{"compound": "cadmium hafnium oxide CdHfO3", "space_group": "R3c, rhombohedral", "method": "HSE", "computed smallest direct band-gap energy E_g,dir [eV]": 4.05}